Calculated properties

- CaNi<sub>2</sub>O<sub>9</sub>P<sub>2</sub> in Pnma, No. 62: r2SCAN+U mean Bader charge (Ca) 1.67 e, mean Bader charge (Ni) 1.53 e, mean Bader charge (P) 3.88 e, mean Bader charge (O) -1.39 e
- Mg2Ga2Al3 in Cmmm: r²SCAN mean Bader charge (Mg) 1.54 e, mean Bader charge (Ga) -1.08 e, mean Bader charge (Al) -0.31 e
- Ba2CaF8 in C2/m: r²SCAN mean Bader charge (Ba) 1.74 e, mean Bader charge (Ca) 1.70 e, mean Bader charge (F) -0.65 e
- SnHf<sub>4</sub>SiC<sub>2</sub> in P-6m2, No. 187: r²SCAN mean Bader charge (Hf) 1.68 e, mean Bader charge (Sn) -0.98 e, mean Bader charge (Si) -1.25 e, mean Bader charge (C) -2.24 e
- GaRhAg<sub>2</sub> in P4/mmm, No. 123: r²SCAN mean Bader charge (Ag) -0.04 e, mean Bader charge (Rh) -0.40 e, mean Bader charge (Ga) 0.48 e
- lithium bismuthate (LiBiO<sub>3</sub>) in Pccn, No. 56: r²SCAN mean Bader charge (Li) 0.90 e, mean Bader charge (Bi) 2.62 e, mean Bader charge (O) -1.17 e
- Au<sub>4</sub>Pd<sub>3</sub>Ta in C2/m, No. 12: r²SCAN mean Bader charge (Ta) 1.67 e, mean Bader charge (Pd) -0.18 e, mean Bader charge (Au) -0.28 e
- Sr3CoNbO7 in I41cd: r2SCAN+U mean Bader charge (Sr) 1.61 e, mean Bader charge (Co) 1.67 e, mean Bader charge (Nb) 2.85 e, mean Bader charge (O) -1.33 e